First-principles data

Calculations on tetragonal AcZn2VN4 (I-42m) with HSE06 hybrid DFT yield a unit-cell edge length a of 5.365 Å, a unit cell dimension c of 7.335 Å, a theoretical density of 7.310 g cm⁻³, a mean nearest-neighbour distance of 1.972 Å and a separation of the closest pair of atoms of 1.804 Å.